r2SCAN+U+rVV10 run on MnFeO2(OH) [Pna21] finished: magnetic moment = 0.0 μB per atom
r²SCAN run on Ge3WN6 [R-3m] finished: magnetic moment = 0.0 μB per atom
r2SCAN+U run on SrCo2GeO6 [C2/c] finished: magnetic moment = 0.0 μB per atom
r²SCAN run on Na3Ba3GaAs4 [P63mc] finished: shear modulus = 19 GPa, Young's modulus = 48 GPa
r2SCAN+U run on CoPdZrO6 [P42nm] finished: computed least direct gap = 0.51 eV
r²SCAN run on NaFePd6 [Fm-3m] finished: density = 10.01 g/cm³, energy above competing phases = 77 meV/atom, cohesive energy = 3.87 eV/atom, states at Fermi level = 0.72 per eV per atom
r²SCAN run on LaFeSi [P-6m2] finished: lead of the lowest order, collinear or not, over parallel spins = 92 meV per magnetic atom
r2SCAN+rVV10 run on BaYCuO3 [Pbcm] finished: magnetic moment = 0.0 μB per atom
r2SCAN+rVV10 run on Rb2PbSn [C2/c] finished: formation energy = -0.4 eV per atom
r²SCAN run on Mn2Fe5GaN8 [I-4m2] finished: shear modulus = 55 GPa, Young's modulus = 149 GPa
r2SCAN+U run on Cr2Mo4O9 [Pbcn] finished: computed band gap = 1.7 eV
r2SCAN+rVV10 run on InTaF8 [P-3] finished: volume = 13 Å³ per atom
r2SCAN+U run on V7O9 [R3c] finished: magnetic moment = 0.0 μB per atom
r²SCAN run on MgRu5 [Pbcm], no spin finished: formation energy = 0.1 eV per atom
r2SCAN+rVV10 run on Sc2Zr4O8Se2S [P-3m1] finished: density = 5.35 g/cm³, cohesive energy = 6.99 eV/atom
r2SCAN+U run on BaTi2O4 [Pmma] finished: volume = 15 Å³ per atom
r2SCAN+rVV10 run on Ni4Bi2S [P21] finished: magnetic moment = 0.0 μB per atom
r2SCAN+rVV10 run on Pb5Po2S3 [R-3m] finished: computed least direct gap = 0.14 eV
PBEsol+DMFT at 600 K with a fixed double counting, paramagnetic run on CaFeAl2 [Cmcm], double counting: fixed, bands: pbesol, kelvin: 600 finished: paramagnet's gap by DMFT = 0.0 eV, mass enhancement by DMFT = 2.16, electronic heat capacity coefficient γ by DMFT, per formula unit = 25.9 mJ/(mol K²), paramagnet's largest lasting local moment along one axis by DMFT = 1.21 μB, largest instantaneous local moment along one axis by DMFT = 1.98 μB
r2SCAN+rVV10 run on K4Mg2TiIrO6F6 [I4/mmm] finished: shear modulus = 80 GPa, Young's modulus = 196 GPa
r2SCAN+U run on Cr5Nb2W2O18 [P42nm] finished: computed band gap = 1.1 eV
GGA-PBEsol run on Y2ZrCo2 [P4/mbm] finished: magnetic moment = 0.0 μB per atom
r²SCAN run on CaMgO2 [P4/nmm] finished: formation energy = -3.0 eV per atom
r²SCAN run on AgSbS2 [P4122] finished: magnetic moment = 0.0 μB per atom